First-principles data

monoclinic ZrO2 (space group P2_1/c), substitutional silicon on the zirconium site next to substitutional niobium on the zirconium site, spin-1/2 center with charge 0 and roughly C1 symmetry by PBEsol on HSE06 geometries -> net spin on all the Nb atoms 0.63 electrons, net spin on all the O atoms 0.23 electrons, net spin on all the Si atoms 0.00 electrons, net spin on all the Zr atoms 0.14 electrons